DFT results

Task: estimate the GGA-PBEsol result for In2PBr in Pmn21 (remark: without LO-TO splitting).
Answer: highest-frequency Γ mode without LO–TO splitting 320 cm⁻¹

Task: estimate the LDA result for the Cu3Sn (0001) surface in P63/mmc (4.3 Å thick film).
Answer: electronic DOS in a window of about ±0.2 eV centered on the Fermi energy 0.514 states/eV per atom

Q: What does MACE-MPA-0 (machine-learned potential) give for the δ-AuSn (10-10) surface in P63/mmc (15.3 Å thick film)?
A: The specific surface energy is 0.49 J/m^2.

Q: What does GGA-PBEsol give for the CuPt-ordered Ga2PAs (11-20) surface (4.0 Å thick film)?
A: The EA is 4.38 eV.

Task: estimate the GGA-PBE result for In at the Sn position in Ni2AuSn in P4/mmm (1 of 8 replaced).
Answer: substitutional energy -0.13 eV

Q: What does GGA-PBEsol give for the (11-20) surface of Nb4C3 in R-3m (4.7 Å film)?
A: The avg. NN distance r_NN is 2.065 Å, the geometric slab thickness excluding atomic radii is 3.190 Å and the separation of the closest pair of atoms is 1.991 Å.

Q: What does GGA-PBEsol give for a neutral Si-on-C antisite (site 5 of 6) in SnSi5C6 in P3m1 (supercell size: 48 atoms, reference: pure elements)?
A: The defect formation energy is 3.68 eV.

Task: estimate the r²SCAN result for a neutral Si vacancy defect in β-Si3N4 (supercell size: 28 atoms).
Answer: total spin magnetic moment of the cell 4 μB

Task: estimate the GGA-PBEsol result for the MnCo (110) surface in Pm-3m (9.9 Å thick film).
Answer: specific surface energy 2.79 J/m^2

Q: What does r²SCAN give for a neutral Al vacancy (next to 1 As and 3 Bi) in Al2AsBi in P3m1 (36-atom cell, from the pure elements) (remark: doubtful: it includes the strain energy of another functional's geometry)?
A: The defect formation energy is 1.47 eV.

Q: What does PBE+D3(BJ) give for the K3Cl2Br (001) surface in Immm (13.8 Å thick film)?
A: The E_vac − E_VBM is 5.26 eV.

Task: estimate the SCAN result for CsK in Pm-3m.
Answer: cell volume per atom 96.7 A^3/atom